Calculated properties

With r²SCAN-D4//ωB97X-D3(BJ), we obtain for the gas-phase reaction Al(CH3CH(CH3)O)(CH3)2 + SiH3NHSiH3 → Al(N(SiH3)2)(CH3)2 + CH3CH(CH3)OH (second reactant: a molecular model of an imide bridge; surface modeled: silicon nitride) (remark: not checked against measurements) an enthalpy change from reactants to products at 298 K of 31.3 kJ/mol.
Calculations on the gas-phase reaction Rh(C2H4)2(acac) → Rh(C2H4)(acac) + C2H4 (acac: acetylacetonate) with RPBE//PBE0-D3(BJ) (remark: not checked against measurements) yield a molar enthalpy of reaction at 298 K of 130.8 kJ/mol.
With r²SCAN-D4//PBE0-D3(BJ), we obtain for the gas-phase reaction PH2F → PH + HF (remark: not checked against measurements) a reaction enthalpy change, ΔH_rxn (298 K) of 214.4 kJ/mol.
Calculations on the gas-phase reaction Al(Me-amd)I2 → Al(CH3)I2 + CH3NCNCH3 (Me-amd: N,N'-dimethylacetamidinate) with PBE0-D3(BJ) (remark: not checked against measurements) yield a molar enthalpy of reaction at 298 K of 285.2 kJ/mol and a reaction entropy ΔS at T = 298 K and p = 1 bar of 203 J/(mol K).
Calculations on the gas-phase reaction SiBr3N(CH3)2 → SiBr3NCH3 + CH3 with rev-vdW-DF2//PBE0-D3(BJ) yield a molar enthalpy of reaction at 298 K of 349.5 kJ/mol.
With PW6B95-D3(BJ)//ωB97X-D3(BJ), we obtain for the gas-phase reaction HN(CH3)2 + Si(OH)3(Si(OH)3) → SiH(OH)3 + Si(OH)3(N(CH3)2) (second reactant: a molecular model of an oxygen vacancy, which is an Si-Si bond; surface modeled: silica) (remark: not checked against measurements) an enthalpy change from reactants to products at 298 K of -88.3 kJ/mol.
With ωB97M-V//ωB97X-D3(BJ), we obtain for the gas-phase protolysis MnCp2 + N2H4 → Mn(NH2NH)Cp + CpH (remark: this method missed its lab check on transition metals' reaction enthalpies; a ground state's spin is unsure) an enthalpy change from reactants to products at 298 K of 82.5 kJ/mol, a ΔG_rxn (100 °C, 1 bar) of 67.7 kJ/mol, a ΔG_rxn (200 °C, 1 bar) of 63.7 kJ/mol, a ΔG_rxn (300 °C, 1 bar) of 59.5 kJ/mol and a ΔG_rxn (400 °C, 1 bar) of 55.4 kJ/mol.
With ωB97M(2)//PBE0-D3(BJ), we obtain for the gas-phase reaction TeEt2 + HF → TeEtF + C2H6 (remark: not checked against measurements) a reaction enthalpy change, ΔH_rxn (298 K) of 6.0 kJ/mol.
With ωB97M-V//PBE0-D3(BJ), we obtain for the gas-phase reaction SeH(OiPr) → SeH(OH) + propene (remark: not checked against measurements) a reaction enthalpy change, ΔH_rxn (298 K) of 71.5 kJ/mol, a Gibbs free energy change of the reaction at 298 K and 1 bar of 20 kJ/mol, a Gibbs free energy change of the reaction at 500 K and 1 bar of -16 kJ/mol and a Gibbs free energy change of the reaction at 700 K and 1 bar of -51 kJ/mol.
Calculations on the gas-phase reaction Se(OEt)2 + NH3 → Se(NH2)(OEt) + EtOH with r²SCAN-D4//PBE0-D3(BJ) (remark: not checked against measurements) yield a reaction enthalpy change, ΔH_rxn (298 K) of -0.6 kJ/mol.
With PBE0-D3(BJ), we obtain for the gas-phase reaction GaMe3 + H2O → GaMe2(OH) + CH4 (remark: not checked against measurements) a reaction enthalpy change, ΔH_rxn (298 K) of -80.7 kJ/mol and a reaction entropy ΔSr (298 K, 1 bar) of -6 J/(mol K).
Calculations on the gas-phase reaction P(OtBu)3 → P(OH)(OtBu)2 + Me2C=CH2 with ωB97M-V//PBE0-D3(BJ) (remark: not checked against measurements) yield a reaction enthalpy change, ΔH_rxn (298 K) of 59.4 kJ/mol, a Gibbs free energy change of the reaction at 298 K and 1 bar of 1 kJ/mol, a Gibbs free energy change of the reaction at 500 K and 1 bar of -41 kJ/mol and a Gibbs free energy change of the reaction at 700 K and 1 bar of -82 kJ/mol.
With r²SCAN+rVV10//PBE0-D3(BJ), we obtain for the gas-phase reaction Ir(MeCp)(cod) → Ir(MeCp) + cod (cod: 1,5-cyclooctadiene) (remark: not checked against measurements) a molar enthalpy of reaction at 298 K of 499.4 kJ/mol.
Calculations on the gas-phase reaction La(nPr)3 → LaH(nPr)2 + propene with r²SCAN-D4//PBE0-D3(BJ) (remark: not checked against measurements) yield a reaction enthalpy change, ΔH_rxn (298 K) of 118.2 kJ/mol.
Calculations on the gas-phase oxidative addition Ru(Me-amd)2(CO) + HCl → RuH(Me-amd)2Cl(CO) (Me-amd: N,N'-dimethylacetamidinate) with r²SCAN-D4//ωB97X-D3(BJ) (remark: the same calculation in ωB97M-V missed its lab check on transition metals' reaction enthalpies; a species has a lower, rearranged form) yield an enthalpy change from reactants to products at 298 K of -85.9 kJ/mol.
Calculations on the gas-phase reaction CHCCCH → CHCCC + H with PBE0-D3(BJ) yield a molar enthalpy of reaction at 298 K of 533.8 kJ/mol and a reaction entropy ΔS at T = 298 K and p = 1 bar of 133 J/(mol K).